## PdCl3 (palladium trichloride) in R-3c
r2SCAN+rVV10 results
magnetic moment: 0.00 μB/atom

## NaCu3HfS4 in P-43m
PBE results
enthalpy of formation: -0.80 eV atom⁻¹